Simulation summary

Crystal  Case  Functional  Remark  Log10 of the rate constant of crossing the barrier in s⁻¹ (from the adsorbed state, 25 °C)  Log10 of the rate constant of crossing the barrier in s⁻¹ (from the adsorbed state, 250 °C)  Log10 of the rate constant of crossing the barrier in s⁻¹ (from the adsorbed state, 600 °C)
a-SiO2 slab carrying 1.4 free OH per nm² of surface  etch step (*O)3Si(OH) + HF(g) + HF(g) → (*O)3SiF + HF(g) + H2O(g) (HF replacing OH, with a second HF as the proton's relay), initial d(Si-O) = 1.62, 1.64, 1.64, 1.66 Å at the reacting Si, 1.62 Å bond broken, cell area 1.45 nm²  transition-state theory on r²SCAN+rVV10  this method missed its lab check on barriers; one patch of a glass that a learned potential made; one site of one small amorphous model; other bonds change too; the surface is metastable, as it has a lower form  -3.2  3.1  6.4